r2SCAN+U shifted to the HSE06 gap gives Ba2NdMoO6 [P-1] an index of refraction at 589 nm along a principal axis tilted 52° from b of 2.26, a principal refractive index at 589 nm (axis inclined 19° to c) of 2.27 and a refractive index for 589 nm light polarised at an angle of 28° to the a-axis of 2.32.